Calculated properties

| Compound | Symmetry | Case | Functional | Remark | Substitution energy [eV] |
|---|---|---|---|---|---|
| Cr3Si-type PtTi3 | - | W substitutional on Pt (W_{Pt}), 1 of 8 replaced | OFR2 | doubtful: it includes the strain energy of another functional's geometry | 3.03 |
| Sr2MgRh4As3 | C222 | Ag substituting for Rh (site 2 of 3), 1 in 12 | PBEsol | - | 1.36 |
| orthorhombic ZnP2O4H4 | Pmma | Cl substitutional on O (Cl_{O}) (2-fold site), 1 of 16 replaced | r²SCAN+rVV10 | - | 4.43 |
| monoclinic cesium platinum phosphide Cs2PtP2 | C2/c | C substitutional on P (C_{P}), 1 of 12 replaced | r2SCAN | doubtful: it includes the strain energy of another functional's geometry | 3.33 |
| tetragonal GaPd7As2Te2 | I4/mmm | Se substitutional on Te (Se_{Te}), 1 of 4 replaced | PBEsol | - | 0.24 |
| orthorhombic titanium indium nitride Ti3InN | Cmmm | As substitutional on N (As_{N}), 1 of 6 replaced | WC | doubtful: it includes the strain energy of another functional's geometry | 4.75 |
| rhombohedral copper bismuth phosphide Cu4BiP10 | R3m | Sn substitutional on Bi (Sn_{Bi}), 1 of 4 replaced | r2SCAN | - | -0.62 |
| monoclinic thallium tin sulfide Tl2Sn2S3 | C2/c | Ge substitutional on Sn (Ge_{Sn}), 1 of 8 replaced | r2SCAN | - | 0.48 |
| cubic intermetallic Ti2PdZn | F-43m | In substitutional on Zn (In_{Zn}), 1 of 8 replaced | SOGGA | doubtful: it includes the strain energy of another functional's geometry | -0.01 |
| La2Ir3AgSb4 | P-4m2 | Pt substituting for Ir (4-fold site), 1 in 12 | PBEsol | - | -1.07 |
| trigonal palladium germanide Pd2Ge | P31m | As substitutional on Ge (As_{Ge}) (site 2 of 2), 1 of 9 replaced | PET-MAD-S 1.6 (machine-learned potential) | - | 0.27 |
| triclinic Al6PAsSb4 | P1 | Pb substitutional on Al (Pb_{Al}) (site 6 of 6), 1 of 24 replaced | r2SCAN | doubtful | 1.65 |
| spinel Ga2ZnO4 | Fd-3m | Co substitutional on Zn (Co_{Zn}), 1 of 4 replaced | vdW-DF-C09 | doubtful: it includes the strain energy of another functional's geometry | 2.35 |
| hexagonal magnesium antimonide Mg7Sb | P-6m2 | Ag substitutional on Mg (Ag_{Mg}) (site 2 of 3), 1 of 42 replaced | HSE06 | doubtful | -0.30 |
| orthorhombic palladium tin phosphide Pd2SnP | Pnma | S substitutional on P (S_{P}), 1 of 8 replaced | HSE06 | doubtful: it includes the strain energy of another functional's geometry | 0.50 |
| trigonal hafnium niobium sulfide Hf3NbS8 | P-3m1 | As substitutional on S (As_{S}) (site 3 of 4), 1 of 24 replaced | r²SCAN+D3(BJ) | - | 3.20 |
| tetragonal tantalum silicide Ta2Si | I4/mcm | Ir substitutional on Si (Ir_{Si}), 1 of 8 replaced | optB88-vdW | doubtful: it includes the strain energy of another functional's geometry | 0.02 |
| tetragonal ZnCu2GeTe4 | I-42m | Pt substitutional on Zn (Pt_{Zn}), 1 of 4 replaced | WC | doubtful: it includes the strain energy of another functional's geometry | 0.97 |
| hexagonal intermetallic LaIr3Pt2 | P6/mmm | Ba substitutional on La (Ba_{La}), 1 of 6 replaced | PET-OMAD-S (machine-learned potential) | - | 1.52 |
| monoclinic PtBaAs2O8 | C2/m | Sb substitutional on As (Sb_{As}), 1 of 6 replaced | r²SCAN+D3(BJ)-ATM | - | 0.92 |
| corundum-type Ti2O3 | R-3c | In substituting for Ti, 1 in 16 | LDA | doubtful: it includes the strain energy of another functional's geometry | 4.85 |
| orthorhombic ZnCd5Se5Te | Pmm2 | Ga substitutional on Cd (Ga_{Cd}) (site 5 of 5), 1 of 10 replaced | WC | doubtful: it includes the strain energy of another functional's geometry | 0.45 |
| monoclinic intermetallic Fe5Al | C2/m | Pt substitutional on Fe (Pt_{Fe}) (next to 8 Fe), 1 of 20 replaced | r²SCAN+rVV10 | doubtful: it includes the strain energy of another functional's geometry | -0.52 |
| tetragonal intermetallic Y2Pd2In | P4/mbm | Cd substitutional on Pd (Cd_{Pd}), 1 of 12 replaced | optPBE-vdW | - | 1.41 |